Calculated properties

compound  space group  system  functional  atomic volume [A^3/atom]
C4Nb3Ta  Pm-3m  -  r2SCAN+SOC  11.2
AlGeW6  Pm-3  -  GGA-PBEsol  15.1
cubic rubidium hexabromotellurate  -  -  PBEsol+D3  32.1
AuCdKS2  P2/c  -  r²SCAN  26.2
Ba6SeTe3S2  C2  -  PET-MAD-S 1.6 (machine-learned potential)  38.7
PW3  Pm-3n  -  HSE06  14.5
Sb4Se3  R-3m  -1% uniaxial strain along [1-100]  rev-vdW-DF2  29.2
NbV5  P-3m1  -  r²SCAN  14.1